| crystal | symmetry | case | method | remark | result | lab value |
|---|---|---|---|---|---|---|
| CaF₂ | #225 | - | PBEsol | - | hole eff. mass (directional harmonic avg.) 1.901 m₀; Voigt–Reuss–Hill shear modulus 42.10 GPa; modulus of elasticity (Hill average) 108.8 GPa; elastic tensor component C11 166.0 GPa; elastic tensor component C12 48.18 GPa | shear modulus 43.1 GPa (273.1 K, Hill average of single-crystal constants), Young's modulus 110 GPa, C11 163.57 GPa (single crystal), C12 47 GPa (single crystal, 298 K) |
| BeZnS₂ | #115 | uniaxially strained by -3.6% along [001] | PBEsol | - | elastic tensor component C13 75.13 GPa; elastic tensor component C33 126.2 GPa; elastic tensor component C44 62.13 GPa; E_strained − E_unstrained 5.844 meV per atom; σ (uniaxial, tension positive) -2.883 GPa; polycrystalline Poisson's ratio ν (Hill average) 0.285 | - |
| TaMo₂Pt | #131 | - | r2SCAN | - | ρ 14.68 g/cm^3; mean nearest-neighbor separation 2.585 Å; lattice parameter a 5.013 Å; c 5.112 Å; average Ta-site bond length (14 nearest neighbors) 2.927 Å | - |
| ordered Sn₀.₁₂₅Si₀.₈₇₅ | #156 | - | PBEsol | - | volume 21.6 Å3/atom | - |
| CuAu-type In₀.₅Ga₀.₅P | - | (001) in-plane biaxial strain of -2% | PBEsol | - | hole eff. mass (directional harmonic avg.) 0.165 m₀; Voigt–Reuss–Hill shear modulus 40.09 GPa; modulus of elasticity (Hill average) 103.3 GPa; elastic tensor component C11 145.2 GPa; elastic tensor component C12 35.35 GPa | - |
| CrB-type NbB | #63 | - | r2SCAN | - | wavenumber of the lowest-lying optical phonon at the Brillouin zone centre (negative if imaginary) 222.0 cm^-1 | - |
| α-Zr | P63/mmc | +2.4% uniaxial strain along [11-20] | PBE | doubtful | Fermi velocity averaged over the Fermi surface 2.927 10⁵ m/s | - |
| CaSn | #63 | - | TPSS | - | average DOS within approximately ±0.2 eV of the Fermi level 0.525 states/eV per atom | - |